DFT results

LAK ΔSCF on r²SCAN geometries gives an O atom (neighbours Ga at 1.89 Å (which has 4 O), Ga at 1.89 Å (3 O), In at 2.18 Å (5 O); 2.8 Å from the defect) at interstitial H (charge -1; as H on metal; nearest metals Ga at 1.6 Å, Ga at 2.2 Å, Ga at 2.6 Å, In at 2.8 Å and Ga at 3.1 Å) in amorphous In-Ga oxide (In:Ga = 1:2) (remark: not checked against measurements; a learned potential made the glass; usually not the lowest form at this charge; without the cell's charged background, about 0.2 eV higher per unit of positive charge) an O 1s chemical shift in binding energy, referenced to the average of all O sites in the defect-free film of -0.14 eV. r²SCAN ΔSCF on r²SCAN+rVV10 geometries predicts that an O atom (in CH3O3S; bonded to S; accepting 2 H bonds from O) of the adsorbed product of the step OH* + MeSO3H → O3SMe* + H2O on α-cristobalite SiO2(101) with 4.9 single silanols per nm² (coverage 0.61 per nm²) (remark: not checked against measurements; the product may have lower forms) has an O 1s core-electron binding energy (CEBE) shift referenced to O attached to S in an isolated CH3SO3H molecule of -0.05 eV.